Calculated properties

| compound | symmetry | system | theory | remark | classical activation energy for electron capture at charge -1, from the CC diagram [eV] | hole capture barrier E_b (classical, CCD, initial charge state q = -2) [eV] |
|---|---|---|---|---|---|---|
| wurtzite GaN | P63mc | Li on Ga's site next to interstitial F, net spin 0 μB at charge -1 and 1 μB at charge -2 | DD-r2SCAN | a lower electronic state was found; one vibration describes it poorly; such barriers missed their lab check, and real ones can be far lower | 0.45 | 0.01 |